{"compound": "Sr₃Cu₄Zn₄", "space_group": "C2/m", "method": "r²SCAN", "electron occupation of the 3d subshell per copper atom": 9.9, "mean energy of the filled copper 3d states measured from the Fermi level [eV]": -2.98, "electron occupation of the 3d subshell per zinc atom": 10, "mean energy of the filled zinc 3d states measured from the Fermi level [eV]": -7.40}
{"compound": "PdCuIn₄", "space_group": "P4/mmm", "method": "r²SCAN", "average Bader volume of Pd [Å³]": 21.9, "average Bader volume of Cu [Å³]": 17.0, "average Bader volume of In [Å³]": 22.2}
{"compound": "C₁₄H₁₂CoN₄O₂", "space_group": "C2/c", "method": "r2SCAN+rVV10", "local magnetic moment on Co [μ_B]": 2.38}
{"compound": "Na2HoBiS4", "space_group": "P2/m", "method": "r²SCAN", "electron occupation of the 5d subshell per holmium atom": 1.8, "electron occupation of the 6s subshell per bismuth atom": 2.0, "VBM-referenced center of mass of the occupied Bi 6s partial DOS [eV]": -9.58, "electron occupation of the 6p subshell per bismuth atom": 2.1, "electron occupation of the 3p subshell per sulfur atom": 4.9, "VBM-referenced center of mass of the occupied S 3p partial DOS [eV]": -1.94}
{"compound": "Pu₆VO₁₂", "space_group": "P1̄", "method": "r2SCAN+U", "net spin moment [μB/atom]": 1.53}
{"compound": "AgMn₂InTe₄", "space_group": "I4̄2m", "method": "r2SCAN+rVV10", "largest sphere-integrated spin magnetic moment [μ_B]": 4.32, "splitting between spin-up and spin-down bands averaged over the top 1 eV of filled states [eV]": 0.028, "mean spin splitting ⟨ΔEs⟩ of the empty bands (lowest 1 eV) [eV]": 0.010, "energy by which the best altermagnetic configuration is favored over the best non-altermagnetic one [meV per magnetic atom]": 5.9}
{"compound": "Mn3PtS8", "space_group": "R-3m", "method": "r2SCAN+rVV10", "SOC-corrected cohesive energy [eV per atom]": 4.05}
{"compound": "Nb₄AuC₂S", "space_group": "P6̄m2", "method": "r²SCAN", "electron occupation of the 3p subshell per sulfur atom": 4.5, "mean energy of the filled sulfur 3p states measured from the Fermi level [eV]": -5.92}
{"compound": "Sr3MoN4", "space_group": "Pbca", "method": "r2SCAN shifted to the HSE06 gap", "E_onset (direct absorption, α = 1/μm) [eV]": 3.38, "computed onset–gap separation (E_onset − E_gap) [eV]": 0.12, "E_onset (direct absorption, α = 10/μm) [eV]": 3.59, "direct optical absorption coefficient α at λ = 589 nm [per μm]": 0.00, "ideal solar cell efficiency η (thickness L = 0.5 μm, direct absorption) [%]": 1.9}
{"compound": "LaZn₂Al₃", "space_group": "P6/mmm", "method": "r²SCAN", "electron occupation of the 5d subshell per lanthanum atom": 2.5, "mean energy of the filled lanthanum 5d states measured from the Fermi level [eV]": -2.41, "electron occupation of the 4f subshell per lanthanum atom": 0.2, "mean energy of the filled lanthanum 4f states measured from the Fermi level [eV]": -1.27, "electron occupation of the 3d subshell per zinc atom": 9.9, "mean energy of the filled zinc 3d states measured from the Fermi level [eV]": -8.02}
{"compound": "C₁₄H₁₃AuClN₃", "space_group": "P1̄", "method": "r2SCAN+rVV10", "cell volume per atom [Å3/atom]": 10.4}
{"compound": "VNi2Rh", "space_group": "Pmmn", "method": "r²SCAN", "CIELAB lightness L*": 87, "a*": -1, "CIE b*": -2, "C*ab": 2}
{"compound": "Sc4GaN3", "space_group": "P63/mmc", "method": "r²SCAN", "enthalpy of formation [eV per atom]": -1.78}
{"compound": "SrAgSn4", "space_group": "P21/m", "method": "r²SCAN", "CIELAB lightness L*": 88, "a*": 0.00, "CIE b*": 3, "C*ab": 3}
{"compound": "Fr₂TlGdF₆", "space_group": "Fm3̄m", "method": "r²SCAN", "electric field gradient Vzz at Fr [×10²¹ V/m²]": 0.00, "electric field gradient Vzz at Tl [×10²¹ V/m²]": 0.00, "electric field gradient Vzz at Gd [×10²¹ V/m²]": 0.00, "electric field gradient Vzz at F [×10²¹ V/m²]": 0.70, "η of the EFG at F": 0.00}
{"compound": "Ba₃Pd₄Bi₄", "space_group": "Pmmm", "method": "r2SCAN+rVV10", "computed energy gap including spin-orbit interaction [eV]": 0.00}
{"compound": "Rb2Pu3RuO12", "space_group": "P2", "method": "r²SCAN", "effective valence band density of states (300 K) [cm^-3]": 2.3e+20, "valence-band separation Ev1 − Ev2 within the VBM spin channel [eV]": 0.01, "ΔE to VB top of opposite spin [eV]": 1.19}
{"compound": "Ca₈BiSb₅", "space_group": "I4̄", "method": "r2SCAN+rVV10", "ρλ product along the least favorable axis [×10⁻¹⁶ Ω m²]": 37.8}
{"compound": "Sr₃UO₆", "space_group": "P2₁/c", "method": "r²SCAN", "shear modulus μ [GPa]": 45.1, "E [GPa]": 118, "Poisson ratio": 0.31, "density [g/cm³]": 6.13, "K [GPa]": 101, "universal anisotropy index A^U": 0.24}
{"compound": "CdAlAsSe", "space_group": "R3m", "method": "HSE", "computed band gap Eg [eV]": 2.01}
{"compound": "Ag₂Ga₅Al₅", "space_group": "C2/m", "method": "r²SCAN", "cell volume per atom [Å3/atom]": 17.4}
{"compound": "Sr5Rh2Zn5", "space_group": "C2/m", "method": "r²SCAN", "interband ε2 at 0.5 eV": 65, "interband ε2 at 0.75 eV": 43, "interband ε2 at 1 eV": 29, "interband ε2 at 1.25 eV": 21, "interband ε2 at 1.5 eV": 16, "interband ε2 at 2 eV": 12}
{"compound": "BiIn₂CrS₆", "space_group": "P2₁/m", "method": "r2SCAN+rVV10", "average Bader volume of Bi [Å³]": 22.5, "average Bader volume of In [Å³]": 15.1, "average Bader volume of Cr [Å³]": 12.2, "average Bader volume of S [Å³]": 27.8}
{"compound": "Cu₂Sn₂Cl₇", "space_group": "C2/m", "method": "r2SCAN+rVV10 shifted to the HSE06 gap", "E_onset (direct absorption, α = 10/μm) [eV]": 1.36, "ideal solar cell efficiency η (thickness L = 0.5 μm, direct absorption) [%]": 27.4}